DFT-PBEsol run on GeC3 in P-4m2, tetragonal, neutral vacancy on the C sublattice (next to 2 C), 32-atom supercell, C-rich conditions finished: formation energy E_f = -0.52 eV
r2SCAN+rVV10 run on GeSb2Se2Te2 in R3m, rhombohedral (remark: doubtful) finished: CBM effective mass = 0.18 m0
DFT-PBEsol run on MgSn in Pmmn (remark: doubtful) finished: average v_F = 8.983 10⁵ m/s
r2SCAN+rVV10 run on HfZr2Se6, S atom occupying a Se lattice site in a sheet, on 1 of 24 sublattice sites finished: calculated width of the largest electronic gap close to E_F = 0.724 eV, calculated E_gap (HOMO-LUMO) = 0.724 eV
DFT-PBE run on NiAl, film with its surfaces parallel to the (110) planes, around 14 Å in thickness finished: work function Φ = 4.76 eV
DFT (r2SCAN) run on Ru5Rh in C2/m, monoclinic, (100) surface plane, 19.6 Å thick layer (remark: doubtful: it includes the strain energy of another functional's geometry) finished: surface energy γ = 2.72 J/m²
GLLB-SC run on ordered GeS0.5Se0.5 in P2_1/m, monoclinic, freestanding sheet, 1L nanosheet finished: direction-averaged hole mass m_h (harmonic mean) = 0.314 m0
vdW-DF run on In3GaAlPAs4 in Cm, monoclinic finished: CBM effective mass = 0.04 m0
DFT-PBE run on CaAgP in P-62m, hexagonal, Zn atom occupying an Ag lattice site, on 1 of 9 sublattice sites (remark: doubtful: it includes the strain energy of another functional's geometry) finished: energy of substitution = 0.68 eV
PET-OMAD-S (machine-learned potential) run on TiNbMo2 in Imm2, orthorhombic, (010) surface plane, 4.4 Å thick layer finished: surface energy γ = 2.47 J/m²
DFT-PBE run on Rh2Cu3Al5 in Cm, monoclinic, (010) surface plane, 8.2 Å thick layer finished: work function Φ = 4.58 eV
RPBE run on H4MnO2BrCl in Cm, monoclinic finished: highest spin magnetic moment among all atomic sites = 4.435 Bohr magnetons